Calculated properties

CuSiO3·H2O (R-3) by PET-OMat, Reuss's bound at 300 K, on a structure that the potential relaxed and DFT didn't => B0 85 GPa
caesium silver bismuth chloride double perovskite by HSE06+D3 => B0 29 GPa
hcp Gd (P63/mmc) by vdW-DF2 => B0 34 GPa; vs measured: bulk modulus = 38.3 GPa
Cr2O3 (R-3c) by HSE06+D3 => B0 249 GPa; vs measured: bulk modulus = 232.2 GPa (α-Al2O3 type (trigonal), single crystal, 293 K, isothermal, Hill average, ultrasonic pulse)